Compound; Space group; Functional; Result
Ga2NbMg; #123; r²SCAN; "C11 170 GPa; C12 67.8 GPa; C13 80.6 GPa; C33 190 GPa; C44 74.6 GPa; C66 69.5 GPa"
Ag3La6N2; #139; r²SCAN; "mean atoms-in-molecules (AIM) charge on La 1.37 e; mean atoms-in-molecules (AIM) charge on Ag -1.55 e; mean atoms-in-molecules (AIM) charge on N -1.77 e"
Dy2InGe2; P4/mbm; r²SCAN; "mean atoms-in-molecules (AIM) charge on Dy 1.47 e; mean atoms-in-molecules (AIM) charge on In -0.35 e; mean atoms-in-molecules (AIM) charge on Ge -1.29 e"
Al2Au3PdZr2; #156; r²SCAN; "palladium electric field gradient (V_zz) 2.92 ×10²¹ V/m²; η_Q(Pd) 0.00; absolute value of the nuclear quadrupole coupling constant of palladium 46.6 MHz; Pd NQR frequency ν_NQR (highest line) 14.0 MHz"
TlSb5S8; #7; r²SCAN+rVV10 shifted to the HSE06 gap; "calculated onset energy in excess of the band gap E_g 0.05 eV; photon energy hν at the 10 per micron onset of direct absorption 2.43 eV; α_dir(589 nm) 0.00 per μm; limiting efficiency of a 0.5-micrometre-thick solar cell based on the direct absorption spectrum 18.0 %"
ScCeSi; #139; r²SCAN; "net magnetization 0.32 T; spin polarization ratio at the Fermi level 83 %"
ZnNi3Ti2; #123; r²SCAN; "Drude plasma energy ħΩ_p 3.72 eV; rms band velocity at the Fermi level 2.79 ×10⁵ m/s; ρλ 11.0 ×10⁻¹⁶ Ω m²; smallest principal plasma frequency 3.50 eV; maximum plasma frequency 3.83 eV; ρλ product along the best axis 10.8 ×10⁻¹⁶ Ω m²"
UCoBaS3; #63; r²SCAN; "mean atoms-in-molecules (AIM) charge on Ba 1.46 e; mean atoms-in-molecules (AIM) charge on Co 0.44 e; mean atoms-in-molecules (AIM) charge on U 1.87 e; mean atoms-in-molecules (AIM) charge on S -1.26 e"
Tl3CdNa4; #115; r²SCAN; maximum ρλ over the transport axes 41.5 ×10⁻¹⁶ Ω m²
AlAg2S3; #44; r²SCAN; "average Bader volume of Ag 21.0 Å^3; average Bader volume of Al 5.3 Å^3; average Bader volume of S 27.7 Å^3"
OsCoYb2O6; #2; r²SCAN+U; formation enthalpy -2.34 eV per atom
Pd3TiLa2As4; #115; r²SCAN; "Pd–As nearest-neighbor distance 2.52 Å; Ti–As nearest-neighbor distance 2.61 Å; La–As nearest-neighbor distance 3.25 Å"
SnPdNiSc; #216; r²SCAN; "shear modulus of elasticity 42.6 GPa; Young's modulus 116 GPa; Poisson's coefficient ν 0.36; ρ 8.36 g cm⁻³; incompressibility K 138 GPa; universal anisotropy index A^U 1.3"
Ga5Rh; #140; r²SCAN; "mean atoms-in-molecules (AIM) charge on Rh -1.02 e; mean atoms-in-molecules (AIM) charge on Ga 0.20 e"
CuPt2Hf; #59; r²SCAN; "mean atoms-in-molecules (AIM) charge on Hf 1.92 e; mean atoms-in-molecules (AIM) charge on Pt -1.00 e; mean atoms-in-molecules (AIM) charge on Cu 0.07 e"
YTbCs2S4; #164; r²SCAN+rVV10; "electron DOS effective mass 1.2 m_0; effective density of states in the conduction band at 300 K 3.2e+19 cm^-3; energy difference between the first and second conduction bands 0.32 eV; m_h* 1.3 m_0; m_h* (DOS) 3.2 m_0; N_V (300 K) 1.4e+20 cm^-3"
Al2Ga5Mg5; #12; r²SCAN; "real permittivity ε′ at 633 nm -29; ε″(633 nm) 33"
Na2ZnSn3; Cm; r²SCAN; Fermi-level density of states g(E_F) in the presence of SOC 0.20 per eV per atom
LaNaSiO4; #62; r²SCAN; "number of electrons in occupied 5d states per La atom 1.1; VBM-referenced center of mass of the occupied La 5d partial DOS -2.65 eV; number of electrons in occupied 4f states per La atom 0.2; VBM-referenced center of mass of the occupied La 4f partial DOS -1.67 eV; number of electrons in occupied 3p states per Si atom 0.9; VBM-referenced center of mass of the occupied Si 3p partial DOS -3.58 eV"
Sr3PbTe4; Pmmm; r²SCAN+rVV10; formation enthalpy -1.64 eV per atom
Sn3Ga4In2; #12; r²SCAN; "color coordinate L* 94; a* (CIELAB colour) 0.00; CIELAB b* (+ yellow, − blue) 0.00; C*_ab 0.00"
Cr4Bi3YO12; #6; r²SCAN+U; "mean atoms-in-molecules (AIM) charge on Y 2.25 e; mean atoms-in-molecules (AIM) charge on Bi 1.97 e; mean atoms-in-molecules (AIM) charge on Cr 1.86 e; mean atoms-in-molecules (AIM) charge on O -1.30 e"
InSrP; #62; r²SCAN+rVV10; "mean atoms-in-molecules (AIM) charge on Sr 1.44 e; mean atoms-in-molecules (AIM) charge on In 0.11 e; mean atoms-in-molecules (AIM) charge on P -1.55 e"
Ga2IrCa2; #15; r²SCAN; density of states at the Fermi level 0.62 per eV per atom
Ba12AgAu6; Im-3; r²SCAN; atomic volume 42.5 Å³ per atom
C28H26CuN4O10; #2; r²SCAN+rVV10; "splitting between the top valence band and the next same-spin band 0.92 eV; energy separation between the spin-up and spin-down valence-band maxima 0.13 eV"
Tl3SbSe3; #198; r²SCAN+rVV10; atomic volume 30.1 Å³ per atom
Np2TlK3Se6; #12; r²SCAN+rVV10; atomic volume 30.5 Å³ per atom
perovskite InLaO3; -; r²SCAN with spin–orbit coupling; "energy separation of the spin-split valence bands 0.00 meV; α (VB spin splitting) 0.00 eV Å; conduction-band spin splitting 0.00 meV; linear spin-splitting coefficient of the conduction band 0.00 eV Å"
Al3Zr5S; #193; r²SCAN; "average Bader volume of Zr 17.1 Å^3; average Bader volume of Al 24.5 Å^3; average Bader volume of S 19.1 Å^3"
Al9Ir3Gd2; #63; r²SCAN; atomic volume 16.7 Å³ per atom
Ru12La2Si7; #174; r²SCAN; average interband contribution to Im(ε) in the 800–2500 nm range 46